DFT results

Task: estimate the r2SCAN+rVV10 result for the reaction [C2H3O2]* + MoCp2H2 → H* + [C2H3O2]MoH(C5H5)2* (MoCp2H2 = bis(cyclopentadienyl)dihydridomolybdenum) at a full inhibitor layer of acetic acid (bound by AcOH → C2H3O2* + ½ H2; 5.6 per nm²) on clean TiN (100) facet (1.78 nm² periodic slab model) (remark: an unconfirmed saddle).
Answer: Bader charge of the reacting Ti atom at the transition state 1.92 e, Bader charge of the reacting O atom at the transition state -1.27 e, Bader charge of the reacting Mo atom at the transition state 1.47 e and Bader charge of the reacting H atom at the transition state -0.45 e